Calculated properties

[r2SCAN meta-GGA] InGaZnO4 in the amorphous state, O atom (neighbours Ga at 1.94 Å (which has 4 O), Zn at 1.98 Å (5 O), In at 2.16 Å (6 O), In at 2.17 Å (6 O); 2.43 Å from the defect) at interstitial H (charge -1; as H on metal; nearest metals Ga at 1.6 Å, Zn at 1.8 Å, Ga at 2.9 Å, In at 3.0 Å and Ga at 3.2 Å) (remark: not checked against measurements; a learned potential made the glass; usually not the lowest form at this charge; without the cell's charged background, about 0.2 eV higher per unit of positive charge; with the core hole its sign may differ): O 1s binding energy shift without final-state effects, relative to the O average in the defect-free film = 0.02 eV, O 1s binding energy shift in the initial-state approximation, relative to the same atom without the defect = -0.62 eV
[RPBE at r²SCAN's lattice] AlN, interstitial hydrogen, charge -1, C3v symmetry, local vibrational mode: the 2nd highest of 2: harmonic wavenumber = 1342 cm-1
[r²SCAN+rVV10] antipolar orthorhombic (Pbca) ZrO2 with Mg on 9.38% of the cation sites and compensating vacancies on 4.69% of the O sites, stress-free, one quasi-random Zr29Mg3O61 cell: average QTAIM atomic charge of Mg = 1.77 e, average QTAIM atomic charge of Zr = 2.68 e, average QTAIM atomic charge of O = -1.36 e
[PBE0-D3(BJ)//ωB97X-D3(BJ)] gaseous BiPh3, name: triphenylbismuth (remark: not checked against measurements; the ion is at best metastable): electron affinity E(optimized neutral) − E(optimized anion) = 0.05 eV, vertical photodetachment energy of the anion = 0.78 eV
[r²SCAN+rVV10] clean Ti-terminated TiN(111) surface with an adsorbed Co_4 cluster, lowest-energy structure found, unreacted with the surface (remark: this method missed its lab check; the slab's magnetism may be an artefact; the reference is hcp Co, though this method puts fcc lower): energy per atom above the bulk-metal reference = 0.40 eV
[CCSD(T)//ωB97X-D3(BJ)] gas-phase ion-pair process e⁻ + SiF(OH) → SiF⁺ + OH⁻ + e⁻ (remark: not checked against measurements): 0 K thermochemical threshold energy = 11.09 eV
[harmonic transition-state theory on r²SCAN+rVV10//rev-vdW-DF2] decomposition of adsorbed CHNH2 to adsorbed NH2 and adsorbed CH on Al/Ni-terminated NiAl(110) (remark: the same calculation in rev-vdW-DF2 missed its lab check on barriers): 200 °C forward rate constant, log10(k/s⁻¹) = 4.8, 300 °C forward rate constant, log10(k/s⁻¹) = 6.4, 400 °C forward rate constant, log10(k/s⁻¹) = 7.6, log10 of the reverse rate constant in s⁻¹ at 300 °C, per site at unit coverages = 1.2
[rev-vdW-DF2] splitting of chemisorbed WOCl2 into adsorbed WCl2 and an oxygen adatom on Si-terminated WSi2(112) with the tetragonal structure (remark: this method puts whole depositions too far uphill; the surface itself rearranges): ΔE_rxn (species adsorbed separately) = -0.58 eV
[harmonic transition-state theory on rev-vdW-DF2] AlH2Cl* → AlH2* + Cl* on Al/Rh-terminated RhAl(110) (remark: this method missed its lab check on barriers): 200 °C forward rate constant, log10(k/s⁻¹) = 5.3, 300 °C forward rate constant, log10(k/s⁻¹) = 6.5, 400 °C forward rate constant, log10(k/s⁻¹) = 7.3, log10 of the reverse rate constant in s⁻¹ at 300 °C, per site at unit coverages = 12.1, log10 of the fraction of gas-phase collisions with the surface that lead to reaction at 300 °C = 0.0
[HSE06-D3(BJ)//r²SCAN+rVV10] α-cristobalite SiO2(101) surface with 4.9 single silanols/nm², etch step (*O)SnF3 + HCl(g) → *OH + SnClF3(g) (HCl breaking the last Sn-O back bond; once the site has reacted with 2 HF; Sn in place of the reacting Si atom; the site also has a dative bond to *OH), 1.63 nm² surface cell (remark: r2SCAN+rVV10 missed its lab check on barriers; the products lie above the transition state; the saddle covers only part of the step): activation barrier relative to the adsorbed reactants = 0.85 eV, energy of the transition state with respect to the infinitely separated reactants = 0.42 eV, overall activation energy (maximum energy rise from any state to any later state, desorption included) = 1.00 eV
[CCSD(T)//ωB97X-D3(BJ)] CBr2I + Br⁺ + 2e⁻ channel in the electron ionization of gas-phase CBr3I: 0 K thermochemical threshold energy = 13.90 eV
[r²SCAN + T-matrix and Boltzmann transport] β-Si3N4 in P63/m, interstitial Li, charge +1, no free-carrier scattering, 1e20 defects/cm³, averaged over directions (remark: this method missed its lab check on dopants that give free carriers; the defect's scattering is probably a little low; this method makes the pure crystal's conductivity far too high; rough, as an atom is too loosely held to be harmonic): lattice thermal conductivity at 300 K with a boundary scattering length of 20 nm = 23.5 W/m·K, lattice thermal conductivity at 300 K with a boundary scattering length of 100 nm = 58.3 W/m·K, lattice thermal conductivity at 300 K with a boundary scattering length of 1000 nm = 119 W/m·K
[PBEsol + Boltzmann transport with a constant mean free path] OsTaTe4 in Pmn21, orthorhombic, r²SCAN geometry, a < b < c setting (remark: the same calculation in r2SCAN missed its lab check; without dispersion, so weakly bound layers or chains may lie too far apart; so anisotropic that a polycrystal's value can lie far from the mean): apparent Hall density at T = 295 K based on the magnitude of the average RH = 0.414 ×10²² cm⁻³, μ_Hall/ℓ (T = 295 K, MFP ℓ in nm) = 2.32 cm²/(V s)
[r²SCAN+rVV10] H2 on an unpassivated Si0.5Ge0.5(100) film surface, buckled dimers, primitive (2×2) reconstruction, adsorbed without dissociation, 0.82/nm² (remark: this method missed its lab check; one random arrangement of the alloy): adsorption energy E_ads (negative = exothermic) = -0.06 eV
[RPBE//r²SCAN+rVV10] initially clean RuAl(110) after adsorption of 4.0 Cl atoms per nm², 1.00 nm² surface cell (remark: r2SCAN+rVV10 missed its lab check on level shifts; r2SCAN+rVV10's magnetism here may be an artefact): Φ = 4.79 eV, ΔΦ relative to the unmodified surface = 0.21 eV
[HSE06 on r²SCAN geometries] a-In–Ga–Zn–O with cation ratio In:Ga:Zn = 4:2:3, O atom (bonded to 3 In and 1 Zn; 2.89 Å from the defect) at interstitial H (charge -1; as H on metal; nearest metals Zn at 1.7 Å, Zn at 1.8 Å, In at 2.4 Å, In at 3.2 Å and Ga at 3.2 Å) (remark: such values missed their lab check; a learned potential made the glass; usually not the lowest form at this charge; includes a lasting rearrangement of the glass): C_Q(¹⁷O) = 2.61 MHz
[CCSD(T)//ωB97X-D3(BJ)] gas-phase dissociative ionization e⁻ + GaMe2(OEt) → GaMe(OEt) + CH3⁺ + 2 e⁻ (remark: not checked against measurements): 0 K thermochemical threshold energy = 13.05 eV
[r²SCAN+rVV10] SiH2Cl2 adsorbed on clean cubic TaN(100) (distorted), adsorbed without dissociation, 0.65/nm² (remark: this method missed its lab check; the thin slab distorts; the surface is metastable, as it has a lower form; at best metastable, as a reacted form is lower in r2SCAN+rVV10): adsorption energy E_ads (negative = exothermic) = -2.57 eV
[HSE06 (partly with r²SCAN force constants) + T-matrix and Boltzmann transport] Si, interstitial arsenic, +1 charge state, 1 × 10²⁰ defects per cm³, excluding phonon scattering by free carriers (remark: the same calculation in r2SCAN missed its lab check on dopants that give free carriers; from a small supercell, whose images affect the defect strongly): phonon thermal conductivity at 300 K including only the defect's force-constant perturbation and not its mass = 82.3 W/m·K
[ωB97M-V//ωB97X-D3(BJ)] gas-phase dissociative ionization e⁻ + Ta(iPr)Cl4 → Ta(iPr)Cl3⁺ (rearranged) + Cl + 2 e⁻ (remark: not checked against measurements): 0 K thermochemical threshold energy = 10.40 eV
[PBEsol on r²SCAN geometries] Ru in P63/mmc, hexagonal, Ti replacing Ru at the I2 fault, (0001) plane, (remark: not checked against measurements): segregation energy at the site closest to the fault plane (negative = bound) = -0.241 eV
[self-consistent HSE06 on r²SCAN+rVV10 geometries] a shorted capacitor of polar (Pca21) HfO2 (001) between Si-ended NiSi2(001) electrodes, 8 cation planes thick, fluorite-type NiSi2 strained to fit the film, abrupt single-domain model, polarization counted from cubic fluorite (remark: the same calculation in HSE06 missed its lab check; the electrode is strained by up to 6.7%; an electrode reconstructed; a hybrid is unreliable in the metal): conduction-band offset from the electrode Fermi level (P away from the interface) = 2.26 eV, electron barrier Φe at the interface with positive bound polarization charge = 1.87 eV, hole barrier height for polarization directed away from the interface = 3.84 eV, hole Schottky barrier height with polarization pointing toward the interface = 4.24 eV
[r²SCAN+rVV10] fluorinated anatase TiO2 (101) slab with 10.3 F atoms per square nanometre, reaction Ti(hfac)* + 3 F* → Ti vacancy + TiF3(hfac)(g) at a top Ti atom (originally bonded to 4 O and 2 F), 1.16 nm² surface cell (remark: not checked against measurements): etch product desorption energy = 3.60 eV
[DFT (PBEsol)] polar o-ZrO2 with 6.25% of the cations replaced by Tb and 1.56% of the O sites left vacant as compensation, zero external stress, random alloy modelled by one Zr30Tb2O63 SQS (remark: not checked against measurements): Hill bulk modulus, BH = 207 GPa, G_VRH = 93 GPa